We ran r²SCAN+rVV10 on the ligand transfer F* + AlCl(CH3)2 → CH3* + AlFCl(CH3), which hands CH3 to a top Sc atom (originally bonded to 5 F; already with 1 CH3 in place of as many F) on ScF3(100) at its fivefold site (1.62 nm² cell) (remark: not checked against measurements; other bonds change too) and found that its energy of reaction from the isolated reactants to the adsorbed products, without desorption is -0.50 eV.

We ran HSE06 on r²SCAN geometries on an O atom (bonded to 2 Ga and 1 Zn; 3.30 Å from the defect) at an O vacancy with one H 4.2 Å away (charge -1; as H on metal; the missing O was bonded to 2 In, 1 Ga and 1 Zn; the metals nearest to the vacant site are In at 1.6 Å, In at 2.0 Å, Zn at 2.2 Å, Ga at 3.3 Å and Ga at 3.4 Å) in amorphous form of InGaZnO4 (remark: such values missed their lab check; a learned potential made the glass; metals trap two of the electrons, and in HSE06 such forms are almost never as stable as charge +1) and found that its C_Q (e²qQ/h) of ¹⁷O is 5.69 MHz.

When gaseous AlH3(NEtMe2) (name: (ethyldimethylamine)trihydridoaluminium (DMEAA)) is calculated with binary-encounter-Bethe (BEB) theory on G0W0 levels//ωB97X-D3(BJ) (remark: not checked against measurements), the total electron impact ionisation cross-section at 10 eV is 0.00605 Å², the total electron impact ionisation cross-section at 12 eV is 0.904 Å², the total electron impact ionisation cross-section at 15 eV is 2.80 Å², the total electron impact ionisation cross-section at 20 eV is 7.04 Å², the total electron impact ionisation cross-section at 30 eV is 13.1 Å² and the total electron impact ionisation cross-section at 50 eV is 17.6 Å².

We ran r²SCAN+rVV10 on atomic N adsorbed on bare diamond(100), with symmetric dimers (2×1) (coverage 0.99 per nm²) and found that its Bader charge on the adsorbate (net, positive for electron loss) is -0.54 e, its vacuum-level change caused by the adsorbate is 0.20 eV and its absolute Hirshfeld spin moment of the adsorbate is 0.74 μB.

When an O vacancy near the interface of nitrided SiO2 on 4H-SiC(11-20) (site in the amorphous SiO2 film, 3.4 Å off interface 1, CN = 2 (Si)) is calculated with HISS (remark: one site in one model; a metastable level in HSE06; the same calculation in HSE06 missed its lab check), the E_t − E_v (+2/+1), 4H-SiC is 0.53 eV.

We ran r²SCAN on HSE06 geometries on the Li–N complex (Li_Mg–N_O) in magnesium oxide (MgO) (charge +3, spin 1/2, about Cs symmetry, nucleus: Li with 3 O at 1.84 to 1.85 Å, 1 N at 1.86 Å and 3 Mg at 2.45 Å, part of the defect, 1.86 Å from the atom with the most spin) and found that its ⁷Li isotropic hyperfine coupling constant is 30.1 MHz, its axial component b of the ⁷Li hyperfine tensor (A∥ = A_iso + 2b) is 4.93 MHz, its nuclear quadrupole coupling constant of lithium-7 is -0.36 MHz and its spin density integrated over the atom's Voronoi cell is 0.030 electrons.

We ran HSE on a Cr-on-In substitution in ordered In0.25Al0.75P (space group P-43m, no. 215) (alloy with an ordered atomic arrangement) (remark: less sure for a partly filled d or f shell; the host's gap may be too narrow; this method missed its lab check) and found that its (1+/0) charge transition level above the VBM is 0.45 eV, its (1+/0) charge transition level below the CBM is 1.95 eV, its (0/1-) charge transition level above the VBM is 1.24 eV and its (0/1-) charge transition level below the CBM is 1.16 eV.

We ran RPBE//rev-vdW-DF2 on Ir(acac)(CO)/Ir(100) (acac: acetylacetonate) (remark: the same calculation in rev-vdW-DF2 missed its lab check) and found that its ΔE_form (ref. Ir(s), CH4(g), H2O(g), H2(g)) is 7.77 eV.

We ran r²SCAN on V_P + O near the Al2O3/InP(001) interface with In termination (2.0 Å beneath interface 1 in InP, upper cation-terminated (001) InP–Al2O3 interface) (remark: one site in one model; shallow levels aren't counted; includes a wider rearrangement of the stack) and found that its stable defect charge at E_F − E_V = 0, with E_V that of InP is 1 e and its q (E_F at InP CBM) is -1 e.

When a Ga atom (bonded to 4 O at 1.84 to 1.87 Å) in amorphous ternary oxide containing indium and gallium in a mole ratio of 2 to 1 (quenched structure 8, no defects) is calculated with HSE06 on r²SCAN geometries (remark: such values missed their lab check; a learned potential made the glass), the NQCC C_Q for Ga-71 is -2.8 MHz.

When the Sc–W complex (Sc_Hf–W_Hf) in baddeleyite-type hafnia (charge -1, spin 1, about C1 symmetry, nucleus: W with 7 O at 1.99 to 2.21 Å, part of the defect and with the most spin) is calculated with r²SCAN on HSE06 geometries (remark: transition-metal guests' couplings missed their lab check; the orbital term is left out, and may be large; the isotropic part lacks core polarization; in a test radical the isotropic part was over 25% off the all-electron value), the anisotropic ¹⁸³W hyperfine coupling constant b (A∥ = a + 2b) is 8.87 MHz.

We ran PBEsol (partly with r²SCAN force constants) + T-matrix on Mg on In's site in bixbyite In2O3 (space group Ia-3) (C2-symmetric In site, charge -1) (remark: not checked against measurements; the defect's scattering is probably a little low; a charged defect's resonance can depend on the cell's size) and found that its f_res,min from the phonon scattering phase shifts, sharp or broad resonance is 4.6 THz.

When the reaction Si-O + NH3 → Si-NH2 + H-O of one molecule with one Si-O bond in a-SiOₓ (x = 1.5, Si44O66 model) (with the unreacted molecule near a typical 1.61 Å bond between the Si to be attacked (4 O neighbors) and the leaving O (2 Si neighbors, bond angle 165°)) is calculated with r²SCAN+rVV10 (remark: the glass is a bond-switching model; other bonds change too), the partial charge of the attacked silicon from Bader analysis is 3.27 e, the Bader charge q(O) of the leaving atom is -1.64 e, the AIM charge on the nitrogen atom from the reactant molecule is -1.31 e and the net atomic charge of the transferred H from Bader analysis is 0.46 e.

When solute Ca atoms in rhodium silicide (RhSi) (space group Pnma, no. 62) (rich limits from the elemental reference phases or the onset of spontaneous vacancy formation, neglecting secondary compound phases) is calculated with r²SCAN (remark: this method missed its lab check; this route is in doubt), the Rh-rich equilibrium activation enthalpy of diffusion via V_Si, with its most stable site as the zero of energy is 2.09 eV and the activation energy for Si-vacancy-mediated diffusion at equilibrium under Si-rich conditions, referenced to the most stable site is 4.52 eV.

We ran HSE06 on r²SCAN geometries on a Zn atom (bonded to 4 O at 1.92 to 2.08 Å) (the higher in coupling of 2 such) in amorphous ternary oxide containing indium and zinc in a mole ratio of 1 to 2 (quenched structure 3, no defects) (remark: such values missed their lab check; a learned potential made the glass) and found that its ⁶⁷Zn C_Q is 43.8 MHz.

When the etch step (*O)SiF3 + ClF3(g) → *OClF2 + SiF4(g) (ClF3 breaking the last Si-O back bond; once the site has reacted with 1 HF) on a-SiO2 (4.1 F/nm²) (at the silicon atom originally bound to fluorine at 1.56, 1.57 and 1.57 Å and to oxygen at 1.61 Å, with the 1.61 Å bond being cleaved, 1.45 nm² slab model) is calculated with r²SCAN+rVV10 (remark: one patch of a glass that a learned potential made; one site of one small amorphous model; the surface is metastable, as it has a lower form), the final-state length of the newly formed O–Cl bond is 1.80 angstrom.

We ran r²SCAN on dissolved Ca in TiSi2 (space group Cmcm) (rich limits set by the pure elements or spontaneous vacancies, ignoring other compounds) (remark: this method missed its lab check) and found that its Ti-rich equilibrium activation enthalpy of diffusion via V_Si, with its most stable site as the zero of energy is 0.49 eV and its activation energy for Si-vacancy-mediated diffusion at equilibrium under Si-rich conditions, referenced to the most stable site is 2.98 eV.

When a Pb-on-Ga substitution in β-gallium(III) oxide (charge 0, spin 1/2, on the Ga site with 6 O at a mean 2.00 Å, about Cs symmetry, nucleus: Pb with 6 O at 2.19 to 2.35 Å, part of the defect and with the most spin) is calculated with PBEsol on HSE06 geometries (remark: this charge is never the stable one), the spin density integrated over the atom's Voronoi cell is 0.244 electrons.

When an O atom (bonded to 3 Ga; 2.94 Å from the defect) at an O vacancy with two H 2.7 and 4.2 Å away (charge +2; as one H on metal and a hydroxyl; the missing O was bonded to 3 Ga; the metals nearest to the vacant site are Ga at 2.0 Å, Ga at 2.1 Å, Ga at 2.4 Å, Ga at 2.8 Å and Ga at 3.4 Å) in amorphous ternary oxide containing gallium and zinc in a mole ratio of 5 to 1 is calculated with HSE06 on r²SCAN geometries (remark: such values missed their lab check; a learned potential made the glass), the C_Q (e²qQ/h) of ¹⁷O is 5.70 MHz.

We ran optB88-vdW//rev-vdW-DF2 on SiH3SiH2SiH2 adsorbed on Si-terminated Mo3Si(110) precovered with 8.9 Cl per nm² (surface cell area 1.35 nm²) (remark: the same calculation in rev-vdW-DF2 missed its lab check on clean surfaces; the surface itself rearranges; the layer rearranges into a higher form than its reference, and a lower one may exist; an adsorbed state may be short-lived; an adsorbate has partly split) and found that its E_ads − E_ads(clean surface), positive if weaker is 2.06 eV.

We ran RPBE + transition-state theory with r²SCAN vibrations on Si_ad on Si-terminated C11b MoSi2(112) (lowest-energy surface reconstruction found within the (1×1) cell) (remark: the same calculation in r2SCAN missed its lab check on pure metals' adatoms; a lower path may exist; may depend on the cell's size; this form of the face wouldn't be stable in equilibrium) and found that its log10 D of the defect itself, not weighted by its concentration, in cm²/s at 300 °C along [11-1] is -8.6.

When an O atom (bonded to 3 Ga and 1 Zn; 2.76 Å from the defect) at interstitial H (charge +1; as a hydroxyl; nearest metals Ga at 2.4 Å, Ga at 2.5 Å, Zn at 2.5 Å, Ga at 2.6 Å and Ga at 3.4 Å) in amorphous Ga-Zn oxide (Ga:Zn = 2:1) is calculated with LAK on r²SCAN geometries (remark: such values missed their lab check; a learned potential made the glass; includes a lasting rearrangement of the glass), the C_Q (e²qQ/h) of ¹⁷O is -1.83 MHz.

When the reaction Ni(EtCp)2* + H* → Ni(EtCp)* + EtCpH* on Ni(111) (EtCpH: 1-ethylcyclopentadiene) is calculated with harmonic transition-state theory on optB88-vdW//rev-vdW-DF2 (remark: the same calculation in rev-vdW-DF2 missed its lab check on barriers; the path may rise further; only an estimate, as no saddle converged), the log10 of the site-normalized forward rate constant in s⁻¹ at unit coverages, 200 °C is 8.9, the log10 of the site-normalized forward rate constant in s⁻¹ at unit coverages, 300 °C is 9.6, the log10 of the site-normalized forward rate constant in s⁻¹ at unit coverages, 400 °C is 10.1 and the 300 °C reverse rate constant per site at unit coverages, log10(k/s⁻¹) is 0.6.

We ran optB86b-vdW on r²SCAN geometries on Bi migration by the vacancy mechanism in NbC (space group Fm-3m) (on C's site, paired with a vacancy of C, rich limits set by the pure elements or spontaneous vacancies, ignoring other compounds) (remark: the same calculation in r2SCAN missed its lab check; diffusion in real samples may be far faster) and found that its Nb-rich activation energy for diffusion via equilibrium vacancies is 3.41 eV and its C-rich activation energy for diffusion via equilibrium vacancies is 3.53 eV.